Pca21 PtGeSe(010) on Fmmm Cs2P3(111)
functional: r²SCAN+rVV10
separation work: 0.493 J/m²
d_min (film–substrate): 3.44 angstrom
dipole potential step across the interface: 2.73 eV